First-principles data

| Crystal | Symmetry | System | Method | Remark | Result |
|---|---|---|---|---|---|
| wurtzite zinc monoxide | - | silver on the zinc site complexed with sodium on the zinc site, charge 0, spin 1, about Cs symmetry, nucleus: Ag with 4 O at 2.06 to 2.13 Å, part of the defect and with the most spin | DD-PBE0 on HSE06 geometries | - | spin-up minus spin-down electron count in the atom's Voronoi cell 0.601 electrons |
| a-Si:H with 10 at.% H (H₁₂Si₁₀₈ model) | - | reaction Si-H + CH3OH → Si-OCH3 + H2 of one molecule with one Si-H bond, at one 1.5 Å bond picked for a low transition state, with the attacked Si bonded to H at 1.50, Si at 2.32, Si at 2.36 and Si at 2.37 Å, and the leaving H to 1 Si, in the product | r2SCAN+rVV10 | a learned potential made the glass | atoms-in-molecules (AIM) charge on the Si undergoing attack 0.96 e; Bader charge of the molecule-derived O -1.40 e |
| MoCl₅/chlorinated m-HfO₂(1̄11) with 2.3 terminal + 6.9 bridging Cl nm⁻² | - | coverage 0.76 per nm², intact | HSE06-D3//r2SCAN+rVV10 | not checked against measurements | E_ads (negative for stable adsorption) -0.82 eV |
| Si(100)-(2×1), with one Br on each dimer atom | - | one impact of a neutral 25 eV Cl atom, incident along the normal, on a line that passes 0.93 Å from Br 2.1 Å above the top and 0.70 Å from Si at the top, slab at 0 K, depths below the host's highest atom, negative above it | r2SCAN molecular dynamics | one trajectory, not a mean | projectile d_NN (t = 0.8 fs) 3.87 Å; projectile d_NN (t = 6.1 fs) 3.27 Å; projectile d_NN (t = 11.5 fs) 2.67 Å; projectile d_NN (t = 16.9 fs) 2.09 Å; projectile d_NN (t = 22.7 fs) 1.61 Å; projectile d_NN (t = 25.8 fs) 1.54 Å |
| bare Cu₂O(111) surface | - | ordered monolayer of the carboxylic acid C7HF5O2 (R-COOH → RCOO* + H*, R = pentafluorophenyl, H* on a surface anion) | optB88-vdW on rev-vdW-DF2 geometries | this kind of calculation missed its lab check; a non-stoichiometric surface may be more stable; at one density or more, includes a rearrangement of the surface; at one density or more, protons moved, so the layer isn't quite the equation's product | surface density that minimises the energy per molecule, of the two values 2.15 and 3.23 3.23 molecules/nm² |
| gaseous Mo(CO)4(py) | - | name: tetracarbonyl(pyridine)molybdenum | ωB97X-D3(BJ) | - | Hirshfeld charge of the molybdenum atom 0.27 e; minimum Hirshfeld charge on a single CO ligand -0.18 e; highest sum of the C and O Hirshfeld charges within one carbonyl ligand -0.09 e; Hirshfeld charge on the pyridine ligand 0.23 e |
| elementary step CH₂CC* → CHCC* + H* on D0₂₃-type ZrAl₃(110) with Al termination | - | - | rev-vdW-DF2 | this method missed its lab check | activation energy from the adsorbed reactant 1.28 eV |
| trinickel silicide (Ni₃Si) | Pm3̄m, #221 | random distribution of Ni on the Si sublattice, 5.8 per 100 lattice sites, or 23% of the Si sites, begun with parallel moments | DFT-PBEsol | - | typical nearest-neighbor distance d(Si–Si) 3.46 Å; typical nearest-neighbor distance from Si to Ni 2.42 Å; typical nearest-neighbor distance d(Ni–Ni) 2.43 Å |
| rutile TiO2 with 2 Mg for Ti and 4 Sb for Ti in 12 formula units | - | lowest arrangement found, stress-free, space group Pmmn | DD-PBE0 on r2SCAN+rVV10 geometries | not checked against measurements | computed electronic band gap 3.88 eV |
| amorphous In-Ga-Zn oxide (In:Ga:Zn = 2:3:1) | - | O atom (neighbours Zn at 1.96 Å (which has 4 O), Zn at 2.02 Å (4 O), In at 2.15 Å (5 O), In at 2.20 Å (5 O)), defect-free, quenched sample 1, 1 eV broadening, energy scale calibrated to ZnO's measured peak | r2SCAN with half a core hole | not checked against measurements; a learned potential made the glass | σ_peak (O K-edge absorption, 1st of 3 peaks) 0.87 Mb; peak absorption cross section at the oxygen K edge (2nd peak out of 3) 1.11 Mb; O K-edge XANES peak cross-section (peak 3 of 3) 0.57 Mb |
| O monovacancy near the interface of Al₂O₃-capped, As-terminated In₀.₅Ga₀.₅As(001) | - | 5.2 Å into the amorphous Al2O3 from interface 1, the upper As-terminated (001) face of In0.5Ga0.5As against Al2O3 | TASK | one site in one model; shallow levels aren't counted; a lower structure may be missing | equilibrium charge state with E_F = E_VBM of In₀.₅Ga₀.₅As 2 e; stable charge state at the CBM of In₀.₅Ga₀.₅As 0.00 e |
| heavily Hf-doped α-Ga₂O₃ (R-3c), [Hf] = 6.5×10²⁰ cm⁻³ (1.56% of Ga sites) | - | periodic array of neutral dopants, at the undoped r2SCAN lattice, no spin-orbit coupling | TASK on r2SCAN geometries | not checked against measurements | E_F − E_CBM of the pure host at equal electron concentration with a homogeneous compensating background charge 0.825 eV |